DFT results

monoclinic HfO₂ in P2₁/c, No. 14, Hᵢ–Sr_Hf pair, spin magnetic moments of 1 and 0 μB in charge states -2 and -3, respectively; HISS + one-dimensional multiphonon theory with HSE06 coupling (remark: one charge is never the lowest (negative U); the pair isn't bound at some charges; one vibration describes it poorly; the host also self-traps holes; from an extrapolated curve; other routes probably dominate; near or past the s-wave limit, so it only shows fast capture; depends on where the coupling is taken; such values missed their lab check badly, and real capture can be far faster); σ_p (direct multiphonon, 300 K, q = -3): 1.8e-18 cm²
α-CaF₂, Bᵢ defect, under the most favourable growth conditions for the dopant, Δμ_B = 0 eV relative to the elemental phase; r2SCAN with HSE06 band edges (remark: a lower state may be missing; not checked against measurements); defect formation energy ΔH_D,q (q = +2, E_F = E_V): -5.23 eV; defect formation energy ΔH_D,q (q = +1, E_F = E_V): -0.01 eV; defect formation energy ΔH_D,q (q = 0, E_F = E_V): 6.36 eV; defect formation energy ΔH_D,q (q = -1, E_F = E_V): 13.37 eV; defect formation energy ΔH_D,q (q = -2, E_F = E_V): 22.33 eV
gaseous NCl, name: nitrogen monochloride; binary-encounter-Bethe (BEB) theory on Hartree-Fock orbitals with an ωB97M-V threshold (remark: not checked against measurements); maximum total ionisation cross section by electron impact: 4.55 Å²; electron impact energy at maximum σ_ion: 79 eV
SiBr₄ adsorbed on a bare NiAl(110) slab, 1.08 intact molecules per nm²; r2SCAN+rVV10 (remark: at best metastable, as a reacted form is lower in r2SCAN+rVV10); min. nonbonded d(Br···Al), Br in adsorbate, Al in surface: 3.70 Å; largest change in Br–Si bond distance upon adsorption: 0.006 Å
orthorhombic MoN in Pnma, No. 62, H interstitial migration, along [100], the slowest diffusion direction, tunneling neglected; r2SCAN+rVV10 + harmonic transition-state theory on rescaled r2SCAN geometries and vibrations (remark: not checked against measurements; most of the impurity would be trapped at vacancies, so a measured diffusivity would be lower); common logarithm of the diffusion constant in m² s⁻¹ at 100 °C: -15.1; common logarithm of the diffusion constant in m² s⁻¹ at 400 °C: -11.0; common logarithm of the diffusion constant in m² s⁻¹ at 800 °C: -9.3; activation energy for diffusion from the Arrhenius slope at 400 °C: 0.65 eV; log10 of the diffusion pre-exponential factor D_0 (m²/s) at 400 °C: -6.2
gas-phase dissociative electron attachment e⁻ + StBu → tBu⁻ + S, parent molecule: tert-butanethiyl radical; CCSD(T)//ωB97X-D3(BJ) (remark: not checked against measurements); minimum energy thermochemically required for the reaction at 0 K: 2.95 eV
the reaction MoO(CH3)Cl3* + H* → MoOCl3* + CH4* on Mo(321); r2SCAN+rVV10//rev-vdW-DF2 (remark: this method puts whole depositions too far uphill); reaction energy at infinite separation of the adsorbed species: -0.19 eV
CdS in P63mc, I1 stacking fault on (0001), under 2% compressive biaxial strain in the plane; PBEsol on r2SCAN geometries; potential energy offset for electrons across the fault, cation-face side minus anion-face side: -0.021 eV
gaseous Cd(NMe2)2; PBE0-D3(BJ); Cd-N bond length (central atom to ligand): 1.996 Å; intrinsic atomic orbital charge on the central Cd: 1.27 e; q_Bader(Cd), central atom: 0.99 e
aqueous Y(OH)₂(H₂O)-OY(OH)₂(H₂O) + F⁻ reaction (Y–O cleavage, Y₂O₃ cluster model), microsolvated by 3 extra waters, 1 mol/L etchant, metal binds the entering ligand first; ωB97M-V/C-PCM//B3LYP-D4 (remark: this method missed its lab check; the metal has fewer neighbors than in many solids, so may react far more easily than its film; the metal may hold too few waters; ωB97M-V's barriers on metals are below measured ones; forms with a further bridge, which can be much lower, were left out); overall free-energy barrier ΔG‡ (25 °C, largest climb from the reactants or any earlier minimum): 101.6 kJ mol⁻¹; log10 k (Eyring, per bond, k in s⁻¹, 25 °C, 1 M etchant): -5.0
otherwise H-covered Si(001) with a (2×1) reconstruction, reaction SiHCl3(g) → SiHCl2* + Cl* (dissociative adsorption; SiHCl2 goes to the C atom and Cl to the Si atom) at the two atoms of one dimer (bare Si and bare C), A = 2.36 nm² per surface cell; r2SCAN+rVV10; R(Si-C) in the transition-state geometry, new bond: 2.81 Å; R(Cl-Si) in the transition-state geometry, new bond: 2.54 Å; R(Si-Cl) in the transition-state geometry, bond broken: 2.13 Å; lower bound on the imaginary frequency of the transition state: 146 cm-1
clean p(2×2)-reconstructed Si(100) surface with asymmetric dimers, gain peak (mostly the umbrella of CH3 bonded to Si) in the infrared difference spectrum (after less before, reacting groups only, field normal to the surface, 20 cm-1 line width) of the step SiMe3(NMe2) → SiMe3* + NMe2*, in-plane cell area of 1.2 nm²; r2SCAN+rVV10 (remark: not checked against measurements; this method's intensities are noisy on Si and Ge, and weak ones by twofold or more; the product may have lower forms); IR intensity gain per cell, expressed as a single line of equal peak height: 3.4 km/mol
InGaZnO₄ in the amorphous phase, O atom (bonded to 1 In and 2 Ga; 3.38 Å from the defect) at an O vacancy (charge 0; the missing O was bonded to 1 In, 1 Ga and 1 Zn; nearest metals In at 1.6 Å, Ga at 1.6 Å, Zn at 2.7 Å, Zn at 3.1 Å and Ga at 3.4 Å); r2SCAN (remark: not checked against measurements; a learned potential made the glass; with the core hole its sign may differ); ΔE_B(O 1s, initial state) with respect to the pristine-film O average: -0.47 eV; defect-induced initial-state shift in the O 1s binding energy of the same atom: -0.12 eV
monoclinic Ga₂O₃, Y_Ga defect, Ga(oct) site, charge state 0, [defect] = 1 × 10²⁰ cm⁻³, directional average; HSE06 (partly with r2SCAN force constants) + T-matrix and Boltzmann transport (remark: the same calculation in r2SCAN missed its lab check; probably a little high, from the phonon mesh); decrease in the lattice contribution to the thermal conductivity at 300 K: 14 %; defect-induced thermal resistivity at 300 K: 10 m K/kW
single Ru atom adsorbed on a pseudomorphic Rh single layer on Ru(0001); PBEsol (remark: the same calculation in r2SCAN+rVV10 missed its lab check on metal adatoms; the added element's arrangement is assumed); ΔE_ads from the free atom (negative = exothermic): -5.290 eV
an extra Co atom in organosilicate glass (SiCOH) with two methyl groups to three Si, mean over cells' lowest sites; HSE06 on r2SCAN geometries (remark: not checked against measurements; the glass is a bond-switching model); ε(+/2+) − E_v: 2.33 eV; ε(0/+) − E_v: 4.49 eV; ε(−/0) − E_v: 5.60 eV
gas-phase reaction VO(OiPr)3 → VO(OiPr)2 + OiPr; r2SCAN-D4//PBE0-D3(BJ) (remark: not checked against measurements); BDE at 298 K: 380.9 kJ mol⁻¹
gaseous RhO2, name: rhodium dioxide; binary-encounter-Bethe (BEB) theory on Hartree-Fock orbitals with an ωB97M-V threshold (remark: not checked against measurements; its ionization threshold is unsure; Hartree-Fock's electronic state may differ from DFT's); maximum total ionisation cross section by electron impact: 6.86 Å²; electron impact energy at maximum σ_ion: 98 eV
coherently strained Pd on Ag(111), 2 atomic layers; r2SCAN+rVV10; E_vac − E_F: 5.22 eV; minimum interatomic distance between the first monolayer and substrate Ag: 2.79 Å; q_Bader per atom (first layer): -0.04 e; surface-layer spin moment per atom, magnitude, from Hirshfeld analysis: 0.36 μB; surface-layer d-band centre with respect to the Fermi level: -1.58 eV
reactant complex for gas-phase abstraction from TiCl₄ by CH₃ to give TiCl₃ and CH₃Cl, doublet state; PBE0-D3(BJ)//ωB97X-D3(BJ) (remark: not checked against measurements); enthalpy change from the free reactants at 298 K: -5.5 kJ mol⁻¹
Re substitutional at the Zr site of freestanding single-layer 1T-ZrS₂; HSE06 (remark: r2SCAN+rVV10 and HSE06 give different structures; such sites, shapes and spins missed their lab check); d(Re–S) to the nearest neighbour at q = +1: 2.28 Å; Bader charge of Re for the defect in charge state +1: 1.52 e
the gas-phase reaction Zn(NHtBu)2 → Zn(NH2)(NHtBu) + Me2C=CH2; transition-state theory on CCSD(T)//PBE0-D3(BJ) (remark: not checked against measurements); base-10 logarithm of the high-pressure limiting rate constant (in s⁻¹) at 200 °C: -16.8; base-10 logarithm of the high-pressure limiting rate constant (in s⁻¹) at 300 °C: -11.5; base-10 logarithm of the high-pressure limiting rate constant (in s⁻¹) at 400 °C: -7.7
the C40 VSi2(0001) / 2.8 O atoms per nm² / C40 VSi2(0001) junction, listed from the bottom up, close-packed rows parallel; PBEsol (remark: the same calculation in r2SCAN missed its lab check; an idealized interface); separation energy per unit area at the weakest plane: 3.28 J/m^2
gas-phase reaction SiCl3OH → SiCl2O + HCl; r2SCAN-D4//ωB97M-V (remark: the same calculation in ωB97M-V missed its lab check on main-group barriers; the saddle lies below the separated products); activation enthalpy at 298 K (one step): 240.7 kJ mol⁻¹